manganese dibromide (P-3m1) / r2SCAN+U+rVV10 shifted to the HSE06 gap / onset of direct absorption at 1 per μm: 4.90 eV / calculated onset above band gap: 0.79 eV / onset of direct absorption at 10 per μm: 5.49 eV / direct absorption at 589 nm: 0.00 per μm / efficiency of an ideal solar cell 0.5 μm thick by direct absorption: 0.0 %
AlTiTaO6 (P-31c) / r2SCAN shifted to the HSE06 gap / onset of direct absorption at 1 per μm: 4.31 eV / calculated onset above band gap: 0.33 eV / onset of direct absorption at 10 per μm: 4.50 eV / direct absorption at 589 nm: 0.00 per μm / efficiency of an ideal solar cell 0.5 μm thick by direct absorption: 0.0 %
NiZnSr3O6 (R-3c) / r2SCAN+U shifted to the HSE06 gap / onset of direct absorption at 1 per μm: 3.26 eV / calculated onset above band gap: 0.12 eV / onset of direct absorption at 10 per μm: 3.45 eV / direct absorption at 589 nm: 0.00 per μm / efficiency of an ideal solar cell 0.5 μm thick by direct absorption: 2.4 %
VMgBiO5 (P2_1/c) / r2SCAN shifted to the HSE06 gap / onset of direct absorption at 1 per μm: 4.44 eV / calculated onset above band gap: 0.04 eV / onset of direct absorption at 10 per μm: 4.48 eV / direct absorption at 589 nm: 0.00 per μm / efficiency of an ideal solar cell 0.5 μm thick by direct absorption: 0.0 %
C12H13N5O5 (P2_1) / r2SCAN+rVV10 shifted to the HSE06 gap / onset of direct absorption at 1 per μm: 4.05 eV / calculated onset above band gap: 0.12 eV / onset of direct absorption at 10 per μm: 4.27 eV / direct absorption at 589 nm: 0.00 per μm / efficiency of an ideal solar cell 0.5 μm thick by direct absorption: 0.0 %
C2H2BrN3 (Pbca) / r2SCAN+rVV10 shifted to the HSE06 gap / onset of direct absorption at 1 per μm: 5.94 eV / calculated onset above band gap: 0.04 eV / onset of direct absorption at 10 per μm: 6.14 eV / direct absorption at 589 nm: 0.00 per μm / efficiency of an ideal solar cell 0.5 μm thick by direct absorption: 0.0 %
rhombohedral yttrium oxide fluoride (R-3m) / r2SCAN shifted to the HSE06 gap / onset of direct absorption at 1 per μm: 6.66 eV / calculated onset above band gap: 0.02 eV / onset of direct absorption at 10 per μm: 7.64 eV / direct absorption at 589 nm: 0.00 per μm / efficiency of an ideal solar cell 0.5 μm thick by direct absorption: 0.0 %
TiNiZnO4 (P4_122) / r2SCAN+U shifted to the HSE06 gap / onset of direct absorption at 1 per μm: 4.06 eV / calculated onset above band gap: 0.19 eV / onset of direct absorption at 10 per μm: 4.45 eV / direct absorption at 589 nm: 0.00 per μm / efficiency of an ideal solar cell 0.5 μm thick by direct absorption: 0.0 %
RbCaPO4 (P21/m) / r2SCAN shifted to the HSE06 gap / onset of direct absorption at 1 per μm: 7.56 eV / calculated onset above band gap: 0.80 eV / onset of direct absorption at 10 per μm: 8.32 eV / direct absorption at 589 nm: 0.00 per μm / efficiency of an ideal solar cell 0.5 μm thick by direct absorption: 0.0 %
Bi2S6O21 (P-1) / r2SCAN+rVV10 shifted to the HSE06 gap / onset of direct absorption at 1 per μm: 6.11 eV / calculated onset above band gap: 0.08 eV / onset of direct absorption at 10 per μm: 6.40 eV / direct absorption at 589 nm: 0.00 per μm / efficiency of an ideal solar cell 0.5 μm thick by direct absorption: 0.0 %
LiCeC2N4 (P2_1/m) / r2SCAN shifted to the HSE06 gap / onset of direct absorption at 1 per μm: 3.78 eV / calculated onset above band gap: 0.03 eV / onset of direct absorption at 10 per μm: 5.84 eV / direct absorption at 589 nm: 0.00 per μm / efficiency of an ideal solar cell 0.5 μm thick by direct absorption: 0.3 %
AgPH2S4 (P1) / r2SCAN shifted to the HSE06 gap / onset of direct absorption at 1 per μm: 3.69 eV / calculated onset above band gap: 0.14 eV / onset of direct absorption at 10 per μm: 4.18 eV / direct absorption at 589 nm: 0.00 per μm / efficiency of an ideal solar cell 0.5 μm thick by direct absorption: 0.7 %
Hf2La3O4N3 (Imm2) / r2SCAN shifted to the HSE06 gap / onset of direct absorption at 1 per μm: 2.93 eV / calculated onset above band gap: 0.06 eV / onset of direct absorption at 10 per μm: 3.74 eV / direct absorption at 589 nm: 0.00 per μm / efficiency of an ideal solar cell 0.5 μm thick by direct absorption: 5.0 %
magnesium orthogermanate (Pnma) / r2SCAN shifted to the HSE06 gap / onset of direct absorption at 1 per μm: 5.57 eV / calculated onset above band gap: 0.10 eV / onset of direct absorption at 10 per μm: 6.18 eV / direct absorption at 589 nm: 0.00 per μm / efficiency of an ideal solar cell 0.5 μm thick by direct absorption: 0.0 %
CrN4H12ICl2 (C2/m) / r2SCAN+U+rVV10 shifted to the HSE06 gap / onset of direct absorption at 1 per μm: 4.15 eV / calculated onset above band gap: 0.04 eV / onset of direct absorption at 10 per μm: 4.21 eV / direct absorption at 589 nm: 0.00 per μm / efficiency of an ideal solar cell 0.5 μm thick by direct absorption: 0.0 %
CuNa5F8 (Cmmm) / r2SCAN shifted to the HSE06 gap / onset of direct absorption at 1 per μm: 4.12 eV / calculated onset above band gap: 0.15 eV / onset of direct absorption at 10 per μm: 4.74 eV / direct absorption at 589 nm: 0.00 per μm / efficiency of an ideal solar cell 0.5 μm thick by direct absorption: 0.0 %
AmO2H2Cl (P2_1/m) / r2SCAN shifted to the HSE06 gap / onset of direct absorption at 1 per μm: 3.40 eV / calculated onset above band gap: 0.02 eV / onset of direct absorption at 10 per μm: 3.40 eV / direct absorption at 589 nm: 0.00 per μm / efficiency of an ideal solar cell 0.5 μm thick by direct absorption: 1.7 %
C6H8N10S2Zn (P-1) / r2SCAN+rVV10 shifted to the HSE06 gap / onset of direct absorption at 1 per μm: 4.47 eV / calculated onset above band gap: 0.01 eV / onset of direct absorption at 10 per μm: 4.51 eV / direct absorption at 589 nm: 0.00 per μm / efficiency of an ideal solar cell 0.5 μm thick by direct absorption: 0.0 %
AgTlKF6 (C2) / r2SCAN shifted to the HSE06 gap / onset of direct absorption at 1 per μm: 3.09 eV / calculated onset above band gap: 0.05 eV / onset of direct absorption at 10 per μm: 4.91 eV / direct absorption at 589 nm: 0.00 per μm / efficiency of an ideal solar cell 0.5 μm thick by direct absorption: 1.1 %
AuRb3S2 (R-3c) / r2SCAN+rVV10 shifted to the HSE06 gap / onset of direct absorption at 1 per μm: 3.80 eV / calculated onset above band gap: 0.49 eV / onset of direct absorption at 10 per μm: 4.15 eV / direct absorption at 589 nm: 0.00 per μm / efficiency of an ideal solar cell 0.5 μm thick by direct absorption: 0.5 %
C11H19Cl2FeN2PS (P-1) / r2SCAN+rVV10 shifted to the HSE06 gap / onset of direct absorption at 1 per μm: 3.38 eV / calculated onset above band gap: 0.08 eV / onset of direct absorption at 10 per μm: 5.88 eV / direct absorption at 589 nm: 0.00 per μm / efficiency of an ideal solar cell 0.5 μm thick by direct absorption: 0.6 %
FeMgF4 (P-1) / r2SCAN+U shifted to the HSE06 gap / onset of direct absorption at 1 per μm: 6.02 eV / calculated onset above band gap: 2.13 eV / onset of direct absorption at 10 per μm: 8.01 eV / direct absorption at 589 nm: 0.00 per μm / efficiency of an ideal solar cell 0.5 μm thick by direct absorption: 0.0 %
YRb3Sb2O6 (P-3m1) / r2SCAN shifted to the HSE06 gap / onset of direct absorption at 1 per μm: 4.19 eV / calculated onset above band gap: 0.33 eV / onset of direct absorption at 10 per μm: 4.45 eV / direct absorption at 589 nm: 0.00 per μm / efficiency of an ideal solar cell 0.5 μm thick by direct absorption: 0.0 %
ordered Ba0.5Sr0.5Br2 (R-3m) / r2SCAN+rVV10 shifted to the HSE06 gap / onset of direct absorption at 1 per μm: 6.02 eV / calculated onset above band gap: 0.48 eV / onset of direct absorption at 10 per μm: 6.37 eV / direct absorption at 589 nm: 0.00 per μm / efficiency of an ideal solar cell 0.5 μm thick by direct absorption: 0.0 %
CoSb3P6O24 (P1) / r2SCAN+U shifted to the HSE06 gap / onset of direct absorption at 1 per μm: 3.53 eV / calculated onset above band gap: 0.05 eV / onset of direct absorption at 10 per μm: 3.99 eV / direct absorption at 589 nm: 0.00 per μm / efficiency of an ideal solar cell 0.5 μm thick by direct absorption: 1.1 %
SrSiS3 (P2_1/c) / r2SCAN+rVV10 shifted to the HSE06 gap / onset of direct absorption at 1 per μm: 4.34 eV / calculated onset above band gap: 0.18 eV / onset of direct absorption at 10 per μm: 4.74 eV / direct absorption at 589 nm: 0.00 per μm / efficiency of an ideal solar cell 0.5 μm thick by direct absorption: 0.0 %
Sm3SbO7 (Cmcm) / r2SCAN shifted to the HSE06 gap (remark: 4f levels left out) / onset of direct absorption at 1 per μm: 5.09 eV / calculated onset above band gap: 0.54 eV / onset of direct absorption at 10 per μm: 5.82 eV / direct absorption at 589 nm: 0.00 per μm / efficiency of an ideal solar cell 0.5 μm thick by direct absorption: 0.0 %
SmLiO2 (P2_1/c) / r2SCAN shifted to the HSE06 gap (remark: 4f levels left out) / onset of direct absorption at 1 per μm: 5.77 eV / calculated onset above band gap: 0.57 eV / onset of direct absorption at 10 per μm: 6.22 eV / direct absorption at 589 nm: 0.00 per μm / efficiency of an ideal solar cell 0.5 μm thick by direct absorption: 0.0 %
BeNaRbBr4 (P2_1/m) / r2SCAN+rVV10 shifted to the HSE06 gap / onset of direct absorption at 1 per μm: 5.75 eV / calculated onset above band gap: 0.19 eV / onset of direct absorption at 10 per μm: 6.78 eV / direct absorption at 589 nm: 0.00 per μm / efficiency of an ideal solar cell 0.5 μm thick by direct absorption: 0.0 %
GaBrCl (C2/m) / r2SCAN+rVV10 shifted to the HSE06 gap / onset of direct absorption at 1 per μm: 3.99 eV / calculated onset above band gap: 0.05 eV / onset of direct absorption at 10 per μm: 4.34 eV / direct absorption at 589 nm: 0.00 per μm / efficiency of an ideal solar cell 0.5 μm thick by direct absorption: 0.0 %
Cs2H2As2O7 (C2/c) / r2SCAN shifted to the HSE06 gap / onset of direct absorption at 1 per μm: 6.25 eV / calculated onset above band gap: 0.47 eV / onset of direct absorption at 10 per μm: 6.87 eV / direct absorption at 589 nm: 0.00 per μm / efficiency of an ideal solar cell 0.5 μm thick by direct absorption: 0.0 %
Sr3LuRhO6 (R-3c) / r2SCAN shifted to the HSE06 gap / onset of direct absorption at 1 per μm: 4.27 eV / calculated onset above band gap: 0.18 eV / onset of direct absorption at 10 per μm: 4.39 eV / direct absorption at 589 nm: 0.00 per μm / efficiency of an ideal solar cell 0.5 μm thick by direct absorption: 0.0 %